Calculated properties

| Crystal | Symmetry | Case | Functional | Result |
|---|---|---|---|---|
| La<sub>2</sub>SbSe | P4/mmm, No. 123 | neutral vacant La site (next to 2 Sb and 4 Se), periodic cell with 32 atoms | GGA-PBEsol | DOS near E<sub>F</sub> (about ±0.4 eV) 0.374 states/eV per atom |
| Pd<sub>3</sub>NiGe<sub>4</sub> | Pm, No. 6 | - | GGA-PBEsol | DOS near E<sub>F</sub> (about ±0.4 eV) 0.306 states/eV per atom |
| Nb<sub>3</sub>B<sub>2</sub> | P4/mbm, No. 127 | Fe atom occupying a Nb lattice site (12-fold site), 1 in every 18 substituted | HSE | DOS near E<sub>F</sub> (about ±0.4 eV) 0.251 states/eV per atom; electron spin polarization in an energy window around E<sub>F</sub> 2.26 %; M<sub>tot</sub> per cell 2.831 μ_B; largest atomic spin magnetic moment 3.128 μ_B |
| Ge<sub>5</sub>Si<sub>9</sub>C<sub>2</sub> | Pmm2, No. 25 | As atom occupying a Ge lattice site (next to 1 C), 1 in every 20 substituted | HSE12s | DOS near E<sub>F</sub> (about ±0.4 eV) 0.083 states/eV per atom |
| Sc<sub>7</sub>Si<sub>2</sub>Te<sub>2</sub> | Imm2, No. 44 | P atom occupying a Te lattice site (7-fold site), 1 in every 6 substituted | OFR2 | DOS near E<sub>F</sub> (about ±0.4 eV) 0.953 states/eV per atom |
| MnPd14Au | P4/mmm | Cu substituting for Pd (site 3 of 5), 1 in 28 | GGA-PBEsol | DOS near E<sub>F</sub> (about ±0.4 eV) 1.372 states/eV per atom; electron spin polarization in an energy window around E<sub>F</sub> 5.68 %; largest atomic spin magnetic moment 3.978 μ_B |
| La2Zn4GaAl3 | P-4m2 | neutral Ga-on-Zn antisite (site 3 of 3), 30-atom cell | HSE | DOS near E<sub>F</sub> (about ±0.4 eV) 0.232 states/eV per atom |
| LaCuO3 | R-3c | Mg substituting for La, 25% Mg | GGA-PBEsol | DOS near E<sub>F</sub> (about ±0.4 eV) 0.302 states/eV per atom |
| fcc Pd | - | Ca substitutional, 1 in every 27 substituted | GGA-PBEsol | DOS near E<sub>F</sub> (about ±0.4 eV) 1.560 states/eV per atom |
| Cu<sub>2</sub>SiTe<sub>4</sub> | P-42m, No. 111 | - | DFT-LDA | DOS near E<sub>F</sub> (about ±0.4 eV) 0.653 states/eV per atom |
| Hf<sub>2</sub>Ge | I4/mcm, No. 140 | Sb atom occupying a Hf lattice site, 1 in every 16 substituted | r²SCAN | DOS near E<sub>F</sub> (about ±0.4 eV) 0.384 states/eV per atom |
| Ca<sub>3</sub>Pd<sub>4</sub>Bi<sub>2</sub> | C2/m, No. 12 | neutral vacant Pd site (10-fold site), periodic cell with 36 atoms | vdW-DF-cx | DOS near E<sub>F</sub> (about ±0.4 eV) 0.370 states/eV per atom |
| AuAg<sub>4</sub>In<sub>7</sub> | Amm2, No. 38 | - | rev-vdW-DF2 | DOS near E<sub>F</sub> (about ±0.4 eV) 0.374 states/eV per atom |
| ZrTi<sub>3</sub>V<sub>8</sub> | P3m1, No. 156 | Hf atom occupying a vanadium lattice site (site 1 of 4), 1 in every 24 substituted | GGA-PBEsol | DOS near E<sub>F</sub> (about ±0.4 eV) 1.663 states/eV per atom |
| V2AlC MAX phase | P63/mmc | Cu substituting for Al, 12.5% Cu | GGA-PBEsol | DOS near E<sub>F</sub> (about ±0.4 eV) 0.560 states/eV per atom |
| La<sub>4</sub>Ti<sub>2</sub>Zn<sub>2</sub>BiAs<sub>3</sub>O<sub>4</sub> | Fmm2, No. 42 | - | HSE | DOS near E<sub>F</sub> (about ±0.4 eV) 0.342 states/eV per atom |
| Ti<sub>3</sub>Ru<sub>2</sub>Cu | P4/mmm, No. 123 | - | GGA-PBEsol | DOS near E<sub>F</sub> (about ±0.4 eV) 0.675 states/eV per atom |
| Sr<sub>9</sub>In<sub>3</sub>O<sub>2</sub> | P-3m1, No. 164 | - | r²SCAN | DOS near E<sub>F</sub> (about ±0.4 eV) 0.771 states/eV per atom |
| CuHf2Bi3 | P-4m2 | - | r²SCAN+SOC | DOS near E<sub>F</sub> (about ±0.4 eV) 0.511 states/eV per atom |
| NbO | Pm-3m, No. 221 | Ce atom occupying a Nb lattice site, 1 in every 12 substituted | r²SCAN | DOS near E<sub>F</sub> (about ±0.4 eV) 0.464 states/eV per atom |
| TiMo<sub>3</sub>Ge<sub>7</sub>Si | Pm, No. 6 | neutral Ti on the Mo site (site 3 of 3), periodic cell with 24 atoms | vdW-DF-cx | DOS near E<sub>F</sub> (about ±0.4 eV) 0.478 states/eV per atom |
| TaIr5Al4 | P4/mmm | Nb substituting for Ta, 1 in 4 | optB86b-vdW | DOS near E<sub>F</sub> (about ±0.4 eV) 0.213 states/eV per atom |
| Mo<sub>2</sub>RuCu | P4mm, No. 99 | Pb atom occupying a Mo lattice site (next to 2 Cu, 8 Mo and 4 Ru), 1 in every 16 substituted | HSE | DOS near E<sub>F</sub> (about ±0.4 eV) 0.649 states/eV per atom |
| Sc<sub>5</sub>As<sub>4</sub>Se | C2/m, No. 12 | Bi atom occupying an As lattice site (site 2 of 2), 1 in every 12 substituted | AM05 | DOS near E<sub>F</sub> (about ±0.4 eV) 0.249 states/eV per atom |
| TaPd<sub>2</sub> | Immm, No. 71 | - | BLYP | DOS near E<sub>F</sub> (about ±0.4 eV) 0.585 states/eV per atom |
| Sr<sub>3</sub>Zn<sub>3</sub>Al | P-1, No. 2 | neutral vacant Sr site (15-fold site), periodic cell with 28 atoms | r²SCAN+D4 | DOS near E<sub>F</sub> (about ±0.4 eV) 0.629 states/eV per atom |
| CoNi<sub>4</sub>Si<sub>10</sub> | C2/m, No. 12 | - | r²SCAN | DOS near E<sub>F</sub> (about ±0.4 eV) 0.199 states/eV per atom |
| Nb<sub>3</sub>V<sub>2</sub>C<sub>2</sub>N<sub>3</sub> | P3m1, No. 156 | - | DFT-LDA | DOS near E<sub>F</sub> (about ±0.4 eV) 0.532 states/eV per atom |
| pyrochlore Y<sub>2</sub>V<sub>2</sub>O<sub>7</sub> | - | Hf atom occupying a vanadium lattice site, 1 in every 8 substituted | r²SCAN+rVV10 | DOS near E<sub>F</sub> (about ±0.4 eV) 0.183 states/eV per atom; electron spin polarization in an energy window around E<sub>F</sub> 99.95 %; M<sub>tot</sub> per cell 7 μ_B; largest atomic spin magnetic moment 0.892 μ_B |
| NiCu<sub>5</sub>Al<sub>4</sub> | Cm, No. 8 | neutral vacant Cu site (next to 6 Al, 4 Cu and 2 Ni), periodic cell with 30 atoms | HSEsol | DOS near E<sub>F</sub> (about ±0.4 eV) 0.265 states/eV per atom |
| Sn<sub>6</sub>Se<sub>5</sub> | C2/m, No. 12 | - | DFT-LDA | DOS near E<sub>F</sub> (about ±0.4 eV) 0.337 states/eV per atom |
| HfTi<sub>3</sub>Al<sub>2</sub> | P-3m1, No. 164 | Zr atom occupying a Ti lattice site (14-fold site), 16.7% Zr-doped | optB88-vdW | DOS near E<sub>F</sub> (about ±0.4 eV) 0.988 states/eV per atom |